Ru segregated at the Σ7 (321)[-111] symmetric tilt grain boundary in fcc Ir (most stable site, one solute atom per 0.83 nm²) was studied in DFT-r2SCAN, where its minimum Ru-Ir distance from the solute equals 2.59 Å, its Ru solute charge from Bader analysis equals 0.38 e and its Voronoi cell volume of the Ru solute equals 13.8 Å³.